Simulation summary

potassium nitride K$_2$N$_3$ (space group Fdd2) by r2SCAN+rVV10 → plasma frequency 2.31 eV, rms Fermi velocity 5.99 ×10⁵ m/s, resistivity times mean free path 54.8 ×10⁻¹⁶ Ω m², lowest plasma frequency 0.41 eV, highest plasma frequency 2.85 eV, resistivity times mean free path along best axis 36.0 ×10⁻¹⁶ Ω m²
Zr$_7$Ni$_{10}$ intermetallic (space group Cmce) by DFT-r2SCAN → plasma frequency 1.80 eV, rms Fermi velocity 1.67 ×10⁵ m/s, resistivity times mean free path 27.8 ×10⁻¹⁶ Ω m², lowest plasma frequency 1.79 eV, highest plasma frequency 1.80 eV, resistivity times mean free path along best axis 27.6 ×10⁻¹⁶ Ω m²
Mg$_4$IrPdIn$_2$ intermetallic (space group P$\bar{6}$m2) by DFT-r2SCAN → plasma frequency 5.61 eV, rms Fermi velocity 7.00 ×10⁵ m/s, resistivity times mean free path 11.8 ×10⁻¹⁶ Ω m², lowest plasma frequency 4.28 eV, highest plasma frequency 6.17 eV, resistivity times mean free path along best axis 10.1 ×10⁻¹⁶ Ω m²
Au$_9$ZnIn$_2$ intermetallic (space group P$\bar{1}$) by DFT-r2SCAN → plasma frequency 6.06 eV, rms Fermi velocity 10.1 ×10⁵ m/s, resistivity times mean free path 14.3 ×10⁻¹⁶ Ω m², lowest plasma frequency 5.75 eV, highest plasma frequency 6.32 eV, resistivity times mean free path along best axis 13.6 ×10⁻¹⁶ Ω m²